## Pd7In (Fm-3m, No. 225)
mBEEF results
theoretical band-gap energy: 0.0 eV

## LaTi2TaO8 (I-4m2, No. 119)
DD-r²SCANH results
theoretical band-gap energy: 4.7 eV

## NaAcPb2Se4 (I4/mmm)
DFT-PBEsol results
theoretical band-gap energy: 0.8 eV

## InGaAl4Sb6 (P3m1)
GW (G0W0 from r²SCAN) results
theoretical band-gap energy: 1.0 eV

## TaW2Nb (C2/m)
HISS results
theoretical band-gap energy: 0.0 eV

## Tl3In2P3S3 (Pmm2, No. 25)
DFT-HSE06 results
theoretical band-gap energy: 0.8 eV

## Na3As-type Na3P
DFT (LDA) results
theoretical band-gap energy: 0.5 eV

## HfZr2CN2 (Imm2)
DFT-HSE06 results
theoretical band-gap energy: 0.0 eV

## BaAs (P-6m2, No. 187)
DFT-r2SCAN results
theoretical band-gap energy: 0.5 eV

## AlGeP (P3m1, No. 156)
DFT-HSE06 results
theoretical band-gap energy: 1.3 eV

## BaSiP2O8 (C2/m), -3% uniaxial strain along [010]
B3LYP results
theoretical band-gap energy: 7.6 eV

## InAg6Al (P-6m2, No. 187)
DFT-HSE06 results
theoretical band-gap energy: 0.0 eV

## rock-salt ZnO (Fm-3m), -1.5% uniaxial strain along [111]
DFT-PBEsol results
theoretical band-gap energy: 0.8 eV
experimental value: unstrained ZnO (P63mc): band gap 3.35 eV (300 K)

## CsY2TlSe4 (P-6m2, No. 187), +0.5% [0001] uniaxial strain
DFT-HSE06 results
theoretical band-gap energy: 2.4 eV

## Sc4C2SbAs (P-6m2, No. 187)
DFT-r2SCAN results
theoretical band-gap energy: 0.0 eV

## Ir2NiGa (P4/mmm, No. 123)
WC results
theoretical band-gap energy: 0.0 eV